Calculated properties

According to binary-encounter-Bethe (BEB) theory on G0W0 levels//ωB97X-D3(BJ), gaseous GeF(NH2)3 (name: triaminofluorogermane) (remark: not checked against measurements) has an electron energy at the ionization cross section maximum of 82 eV. According to binary-encounter-Bethe (BEB) theory on G0W0 levels//ωB97X-D3(BJ), gaseous AlOCl2 (name: dichlorooxoaluminium) (remark: not checked against measurements) has an electron energy at the ionization cross section maximum of 74 eV.